[PET-OMat-S (machine-learned potential)] Ag1 Gd2 Ge2 in P4/mbm, #127: average volume per atom = 22.5 Å^3/atom
[rigid-ion Morse (force field)] ZnSnO3 in Pnma: average volume per atom = 11.0 Å^3/atom
[GFN1-xTB (tight binding)] Al2 Ga1 In1 P4 in Pm, #6, +0.75% [010] uniaxial strain: average volume per atom = 22.8 Å^3/atom
[rigid-ion Morse (force field)] Ba2 O6 Sn1 Zr1 in P4/mmm, #123: average volume per atom = 14.4 Å^3/atom